In4AlAs3Sb2 in Cm by SevenNet-l3i5+D3(BJ) (machine-learned potential) -> Hill shear modulus 18.15 GPa, Hill-averaged Young's modulus 48.79 GPa, polycrystalline Poisson's ratio ν (Hill average) 0.344, H_V (empirical estimate) 2.741 GPa, polycrystalline P-wave velocity 3.782 km s⁻¹, S-wave velocity of the polycrystalline material 1.845 km s⁻¹
InBSb2 in P-4m2, +1.6% uniaxial strain along [001] by HSE -> D(E) averaged from about 0.2 eV below to about 0.2 eV above E_F 0.042 states/eV per atom
In3GaSeS3 in Pm, -3% biaxial strain in the (001) plane by HISS+SOC -> theoretical E_g 2.83 eV
MgZnSeTe in R3m, +1.6% biaxial strain in the (0001) plane by HSE -> theoretical lowest direct bandgap 2.472 eV
Na3LiSr2O4 in Cm by GGA-PBEsol (remark: doubtful) -> directionally averaged hole effective mass (harmonic mean) 1.566 m_0
MgHg2S3 in Immm by MACE-MPA-0 (machine-learned potential) -> lowest optical-branch frequency at the BZ center (negative for an imaginary mode) -31.71 cm⁻¹
Mo2CuAl5 in P4/mmm by r²SCAN -> enthalpy of formation -0.31 eV/atom
GeTa3C3Sn in Amm2 by GGA-PBEsol -> lowest optical-branch frequency at the BZ center (negative for an imaginary mode) 67.89 cm⁻¹
SrZrO2Se in P4mm by PBEsol on HSE06 bands + SOC -> spherically averaged electron mobility μ_n (300 K) 47.05 cm²/(V s), electron mobility in the ab plane at 300 K 15.02 cm²/(V s), electron mobility along the c axis at 300 K 111.1 cm²/(V s)
Sn4S6TeSe in P1 by HSE06+D3(BJ) (remark: doubtful: the cell and its end members may not have kept one structure) -> excess enthalpy over a mechanical mixture of P-1 Sn2S3Se and P-1 Sn2S3Te 10.70 meV atom⁻¹
NaRuF6 in R-3, -1% biaxial strain in the (0001) plane by GGA-PBEsol (remark: doubtful: it relaxed to a cell whose proportions differ from the given one's by over 8%) -> max. atomic spin moment m_s 1.723 μ_B, E_strained − E_unstrained 0.064 meV atom⁻¹, mean in-plane stress σ_∥ (positive = tensile) -0.054 GPa
zinc-blende BeS in F-43m by optPBE-vdW -> atomic volume 14.7 Å³ per atom